Computed values

rev-vdW-DF2//r²SCAN+rVV10 gives MoF6 adsorbed on a full inhibitor layer of ethanol (bound by EtOH + OH* → C2H5O* + H2O; 3.4 per nm²), less one molecule per cell, on amorphous SiO2 with 4.1 OH per nm² (1.45 nm² cell) (remark: not checked against measurements; one patch of a glass that a learned potential made; the slab has a lower form) a ΔE_ads for the molecularly adsorbed state (negative = stable) of -0.27 eV. RPBE//r²SCAN+rVV10 gives (diisopropylamino)silane adsorbed on W(110) (clean surface) (surface cell area 1.13 nm²) (remark: not checked against measurements) a ΔE_ads for the molecularly adsorbed state (negative = stable) of -2.05 eV. r²SCAN+rVV10 gives C6H6 adsorbed on bare Mo(110) (1.12 nm² cell) a ΔE_ads for the molecularly adsorbed state (negative = stable) of -2.80 eV. optB88-vdW//r²SCAN+rVV10 gives RuO4 adsorbed on a full inhibitor layer of trimethoxy(propyl)silane (bound by Si(nPr)(OMe)3 → SiC6H15O3* + ½ H2; 1.9 per nm²) on Ru(0001) (clean surface) (surface cell area 1.57 nm²) (remark: not checked against measurements; its electronic state is in doubt) a ΔE_ads for the molecularly adsorbed state (negative = stable) of -3.25 eV. ωB97M-V//r²SCAN+rVV10 predicts that H2 adsorbed on a full inhibitor layer of benzenethiol (bound by PhSH + NH2* → C6H5S* + NH3; 3.4 per nm²) on amorphous Si3N4 with 4.3 NH2 and 4.3 NH per nm² (1.16 nm² cell) (remark: r2SCAN+rVV10 missed its lab check on layers' densities and losses; one patch of a glass that a learned potential made; the slab has a lower form) has a ΔE_ads for the molecularly adsorbed state (negative = stable) of -0.09 eV. r²SCAN+rVV10 predicts that MoCl5 adsorbed on a full inhibitor layer of acetylacetone (enol) (bound by Hacac → C5H7O2* + ½ H2; 3.4 per nm²), less one molecule per cell, on bare (100) face of TiN (surface cell area 1.78 nm²) (remark: not checked against measurements) has a ΔE_ads for the molecularly adsorbed state (negative = stable) of -3.80 eV. optB88-vdW//r²SCAN+rVV10 predicts that MoO2Cl2 adsorbed on a full inhibitor layer of butylphosphonic acid (bound by BuPO3H2 + OH* → PC4H10O3* + H2O; 5.4 per nm²), less one molecule per cell, on non-crystalline Al2O3 with 7.2 surface OH groups per square nanometer (surface cell area 1.11 nm²) (remark: not checked against measurements; includes a rearrangement of the surface; one patch of a glass that a learned potential made; the reference layer relaxed to a lower form; the slab has a lower form) has a ΔE_ads for the molecularly adsorbed state (negative = stable) of -1.22 eV.